First-principles data

When Pd2TiIn (space group Fm-3m) is calculated with revPBE, the spin moment per Ti atom is 0.00 Bohr magnetons.
When Co1 Sn1 Ti1 (space group #216) is calculated with vdW-DF3-opt2, the spin moment per Ti atom is 0.00 Bohr magnetons and the spin moment per Co atom is 0.00 Bohr magnetons.
We ran B3LYP on Ti5Si3 (space group P63/mcm) and found that its spin moment per Ti atom is 0.00 Bohr magnetons.
When Au2 Ti1 (space group #139) is calculated with DFT (PBEsol), the spin moment per Ti atom is 0.35 Bohr magnetons.
When α-Ti2O3 is calculated with LAK, the spin moment per Ti atom is 0.30 Bohr magnetons.
We ran RPBE on Br2 Ti1 (space group #164) (remark: it relaxed far from the starting structure) and found that its spin moment per Ti atom is 1.46 Bohr magnetons.
When Br1 O1 Ti1 (space group #59) is calculated with optB86b-vdW, the spin moment per Ti atom is 0.00 Bohr magnetons.
We ran vdW-DF-cx on Ni2 O1 Ti4 (space group #227) and found that its spin moment per Ti atom is 0.06 Bohr magnetons and its spin moment per Ni atom is 0.04 Bohr magnetons.